triclinic CsAuBr₆ in P1̄ by r2SCAN+rVV10 -> second-order elastic constant C24 -2.4 GPa, second-order elastic constant C25 -3.3 GPa, second-order elastic constant C26 -3.3 GPa, second-order elastic constant C34 -0.8 GPa, second-order elastic constant C35 0.1 GPa, second-order elastic constant C36 5.7 GPa